First-principles data

1. monoclinic Cs4AuBr2Cl (P2/m): r2SCAN with spin–orbit coupling magnitude of the valence-band spin splitting 0.00 meV, valence-band linear Rashba/Dresselhaus spin-splitting coefficient 0.00 eV Å, conduction-band spin splitting 0.00 meV, CB spin-splitting coefficient α 0.00 eV Å